DFT results

a free-standing (112) film of 6 cation layers cut from anatase (I41/amd) TiO2, with 4 H2O taken up on each face per 29 Å² cell / one-shot HSE06 on r2SCAN+rVV10 orbitals and geometries (remark: not checked against measurements; these methods wrongly put other TiO2 phases below rutile) / E − E(bulk P42/mnm rutile + free H2O) at 0 K: -295.1 meV per cation / bulk energy of the corresponding polymorph with respect to rutile (P42/mnm): -90.5 meV per cation
free-standing GeO2(101) thin film (rutile, P42/mnm, 6 cation layers), 2×1 supercell, 1 H2O adsorbed on each surface per 46 Å² cell / LDA on r2SCAN+rVV10 geometries (remark: not checked against measurements) / E − E(bulk P42/mnm rutile + free H2O) at 0 K: 301.4 meV per cation